Calculations on orthorhombic RhIn2 (Fmmm) with DFT-PBEsol (remark: doubtful: it relaxed to a cell whose proportions differ from the given one's by over 8%) yield a calculated band gap of 0.00 eV.
With hybrid DFT (HSE06), we obtain for orthorhombic Li6Cu2In (Immm) (at the lattice parameters of Cu2Au6In) an average DOS within approximately ±0.2 eV of the Fermi level of 0.355 states/eV per atom.
With evGW0@r²SCAN, we obtain for cubic MgRh2S4 (Fd-3m) (at the lattice parameters of MnRh2S4) a calculated band gap of 1.63 eV.
With DFT (r2SCAN), we obtain for rhombohedral Ti4C3 (R-3m) an elastic tensor component C33 of 351.9 GPa, an elastic tensor component C44 of 35.78 GPa, a Poisson's ratio (Hill) of 0.298, a polycrystalline longitudinal sound velocity of 7.985 km/s, a transverse acoustic velocity vT in polycrystalline form of 4.284 km/s and a θD from elastic constants of 630.5 K.
Calculations on hexagonal Zr3Ti3Sn2Ge (P-62m) with DFT-PBEsol (remark: without LO-TO splitting) yield a highest optical phonon frequency at Γ of 302 cm^-1.
With hybrid DFT (HSE06), we obtain for hexagonal ZrAgAl (P-62m) a mean atomic volume of 18.7 Å^3/atom.
With BEEF-vdW, we obtain for rhombohedral Cd3Be2Se4Te (R3m) a mean atomic volume of 26.3 Å^3/atom.
Calculations on a sheet of NbSnSe4 with DFT (LDA) yield an average DOS within approximately ±0.2 eV of the Fermi level of 0.501 states/eV per atom.
With DFT-PBEsol, we obtain for orthorhombic Eu2MgZnAl6 (C222) (-1.5% equibiaxial strain in (100)) a unit-cell edge length a of 6.091 Å, a cell parameter along the b axis of 11.19 Å, a cell parameter along the c axis of 5.960 Å, a D_calc of 4.544 g/cm3, a mean nearest-neighbour distance of 2.691 Å and a shortest Zn–neighbor distance in the first coordination shell of 2.560 Å.
With DFT (r2SCAN), we obtain for MgY3Al2 (P4/mmm) an average DOS within approximately ±0.2 eV of the Fermi level of 0.491 states/eV per atom, a Voigt–Reuss–Hill shear modulus of 36.94 GPa, an aggregate Young's modulus Y (VRH) of 91.38 GPa, an elastic tensor component C11 of 82.43 GPa, an elastic tensor component C12 of 42.48 GPa and an elastic tensor component C13 of 48.85 GPa.
With PBE0, we obtain for In4GaAlAs6 (Cm) a calculated min. direct gap of 1.353 eV.
With DFT (r2SCAN), we obtain for hexagonal Co3Pd (P63/mmc) (moments aligned ferromagnetically) a formation energy from the elements of -0.01 eV/atom.
With DFT (r2SCAN), we obtain for orthorhombic Pt5Zn3 (Cmmm) (uniaxially strained by +1% along [001]) a mean atomic volume of 14.6 Å^3/atom.
Calculations on trigonal Hg3Cd5S7Se (P3m1) with DFT-PBEsol yield a mean atomic volume of 25.5 Å^3/atom.
Calculations on monoclinic Ca2ScMoO6 (C2/m) with DFT (LDA) (remark: doubtful) yield a largest single-site spin moment (m_max) of 0.000 μB.
Calculations on InAl3SbAs3 (P3m1) with DFT-PBEsol yield a mean atomic volume of 25.7 Å^3/atom.